Simulation summary

[DFT (PBE)] Ni3PtIr3Fe (P-4m2): density of states within about 0.2 eV of the Fermi level = 1.202 states/eV per atom, spin polarisation near the Fermi level = 6.33 %, largest spin moment on one atom = 2.613 μB
[r2SCAN meta-GGA] Al2CoRh (C2/m) (remark: not the ground state): density of states within about 0.2 eV of the Fermi level = 0.533 states/eV per atom, mean Fermi velocity = 4.404 10⁵ m/s, spin polarisation near the Fermi level = -32.77 %, largest spin moment on one atom = 1.323 μB
[DFT (PBE)] Ag3Co3Fe2 (P4mm), +1.2% uniaxial strain along [100]: density of states within about 0.2 eV of the Fermi level = 0.796 states/eV per atom, largest spin moment on one atom = 2.937 μB, energy relative to the unstrained cell = 0.501 meV/atom, uniaxial stress, positive in tension = 1.023 GPa
[DFT (PBE)] TaTiPb2O6 (P4/mmm), +1.6% uniaxial strain along [110], other dimensions held: density of states within about 0.2 eV of the Fermi level = 0.318 states/eV per atom, spin polarisation near the Fermi level = 25.96 %, energy relative to the unstrained cell = 2.370 meV/atom, uniaxial stress, positive in tension = 3.973 GPa